First-principles data

hydroxylated β-Ga2O3(010) surface with 5.8 terminal and 5.8 bridging OH groups per nm², surface Ga atom (bonded to 5 O, and to Br of the adsorbate; 1.7 Å below the adsorbate-free surface's top heavy atom) beside reacted HBr (split into Br (on Ga) and H (on O)), adsorbate coverage of 0.73 per nm² by r²SCAN+rVV10 (remark: other products may be lower) → smallest bonded Ga–O distance 1.91 Å, d_max(Ga–O) 2.13 Å, Ga–Br bond length to the adsorbate 2.65 Å